DFT results

Within DFT-PBEsol, Ge8Sn4SeSTe10 (Cm, #8) is found to have a mixing energy relative to Ge4Sn2SeTe5 and Ge4Sn2STe5 in the P3m1 structure of 0.450 meV atom⁻¹.
A Bi-for-Se substitution (BiSe) (site 1 of 3) in WMo3Se6Te2 (Cm, #8) (1 in every 12 substituted) was studied in rVV10, where its ΔE_sub equals 2.0 eV.